Computed values

| Formula | Space group | Case | Functional | Result |
|---|---|---|---|---|
| KLi2PO3S | Cm, #8 | - | r2SCAN meta-GGA | minimum optical phonon frequency ω_min at the Γ point (imaginary modes negative) 87.09 cm-1; direction-averaged optical dielectric constant 2.841; isotropically averaged refractive index n(λ → ∞) 1.686 |
| ZrSnO4 | I-4m2, #119 | +1.6% biaxial strain in the (001) plane | rigid-ion Morse (force field) | minimum optical phonon frequency ω_min at the Γ point (imaginary modes negative) 179.2 cm-1 |